r2SCAN+rVV10 run on Cs4Na3CaSbTe3 in C2/m finished: net magnetic moment μ = 0.00 μB/atom
HSE06 hybrid DFT run on Ti2SnO6 in Pbcn finished: net magnetic moment μ = 0.00 μB/atom
B3LYP run on Sr15Cu32MgO32 in C2 finished: net magnetic moment μ = 0.00 μB/atom
r2SCAN meta-GGA run on hexagonal TaSi₂P₄ in P6₃/mmc finished: net magnetic moment μ = 0.00 μB/atom